Computed values

transition-state theory on ωB97M-V//r²SCAN+rVV10 predicts that the reaction O-[C10H23Si]* + Ru(EtCp)2 → O-Ru(EtCp)* + [C10H23Si]EtCp (Ru(EtCp)2 = bis(ethylcyclopentadienyl)ruthenium) at a full inhibitor layer of (dimethylamino)dimethyl(octyl)silane (bound by SiMe2(nOct)(NMe2) + H* → SiC10H23* + C2H7N; 0.7 per nm²) on methylated amorphous SiO2 (a model of SiOCH), with 2.8 Si-CH3 and 1.4 OH per nm² (1.45 nm² cell, gas at 10 Pa) (remark: not checked against measurements; a higher saddle may lie on the way; from a constrained structure, not a true saddle; one patch of a glass that a learned potential made; the slab may have a lower form; with estimated vibrations) has a log10 of the site-normalised net rate (s⁻¹) at 150 °C, parallel reactions not considered of -42.6, a log10 of the site-normalised net rate (s⁻¹) at 250 °C, parallel reactions not considered of -33.5 and a log10 of the site-normalised net rate (s⁻¹) at 350 °C, parallel reactions not considered of -27.5.